DFT results

[GGA-PBEsol] Ni2Si3 (P63/mmc): C33 = 353.8 GPa, C44 = 92.33 GPa, ν_H = 0.330, v_L (polycrystal) = 7.063 km/s, speed of sound (shear waves, polycrystal) = 3.559 km/s, Θ_D (elastic) = 508.2 K
[rVV10] Cu2TeI6 (R-3, no. 148): C33 = 24.28 GPa, C44 = 5.52 GPa, ν_H = 0.312
[HISS] AuLaAs (P63/mmc, no. 194): C33 = 124.2 GPa, C44 = 51.25 GPa, ν_H = 0.267, v_L (polycrystal) = 4.130 km/s, speed of sound (shear waves, polycrystal) = 2.329 km/s, Θ_D (elastic) = 268.5 K
[GGA-PBEsol] Hf3CN2 (P-62m): C33 = 646.5 GPa, C44 = 51.05 GPa, direction-averaged Drude plasma frequency = 4.644 eV, basal-plane Drude plasma energy ħω_p = 4.215 eV, free-carrier plasma energy in the c direction = 5.402 eV, ρ × λ (directional average) = 9.356 10⁻¹⁶ Ω m²